DFT results

r2SCAN+rVV10 run on rhombohedral As8Se9 in #166 finished: states at the Fermi level = 0.009 per eV per atom
r²SCAN run on VZn2Al8 in C2/m finished: states at the Fermi level = 0.37 per eV per atom
r²SCAN run on orthorhombic InCoAs in #31 finished: states at the Fermi level = 0.39 per eV per atom
r²SCAN run on Ba5Ga5Bi in P-6m2 finished: states at the Fermi level = 0.23 per eV per atom
r²SCAN run on triclinic IrRh9Mo2 in #2 finished: states at the Fermi level = 0.96 per eV per atom
r²SCAN run on orthorhombic Rh2MgLa2 in #71 finished: states at the Fermi level = 0.73 per eV per atom
r²SCAN run on cubic InZnRh2 in #225 finished: states at the Fermi level = 0.32 per eV per atom
r²SCAN run on TaNb2Mn in I4/mmm finished: states at the Fermi level = 0.67 per eV per atom
r²SCAN run on tetragonal Ru5V4Sc in #123 finished: states at the Fermi level = 0.91 per eV per atom
r²SCAN run on rhombohedral AlAg3Sc4 in #166 finished: states at the Fermi level = 0.71 per eV per atom
r²SCAN run on tetragonal Zn5Ni4Mg in #123 finished: states at the Fermi level = 0.41 per eV per atom
r²SCAN run on tetragonal In3Rh4Mg in #139 finished: states at the Fermi level = 0.16 per eV per atom
r²SCAN run on orthorhombic InPd2La2 in #65 finished: states at the Fermi level = 0.61 per eV per atom
r²SCAN run on monoclinic Sn5Co3Ge in #12 finished: states at the Fermi level = 0.25 per eV per atom
r²SCAN run on monoclinic SnZrLi2Se4 in #10 finished: states at the Fermi level = 0.11 per eV per atom
r²SCAN run on tetragonal RhY5S4 in #139 finished: states at the Fermi level = 0.44 per eV per atom
r2SCAN+rVV10 run on orthorhombic SnGe2Te3 in #71 finished: states at the Fermi level = 0.006 per eV per atom
r²SCAN run on orthorhombic Pd6Y5Ca in #71 finished: states at the Fermi level = 0.51 per eV per atom
r²SCAN run on monoclinic GaTi6C3 in #11 finished: states at the Fermi level = 0.49 per eV per atom
r2SCAN+rVV10 run on monoclinic Bi4Zn2Sr3 in #12 finished: states at the Fermi level = 0.17 per eV per atom
r²SCAN run on orthorhombic AgMg2La3 in #65 finished: states at the Fermi level = 0.78 per eV per atom
r²SCAN run on orthorhombic TaIr2Si in #63 finished: states at the Fermi level = 0.35 per eV per atom
r²SCAN run on tetragonal ZnIrFe2 in #123 finished: states at the Fermi level = 0.44 per eV per atom
r²SCAN run on Pa7Te in Fm-3m finished: states at the Fermi level = 1.48 per eV per atom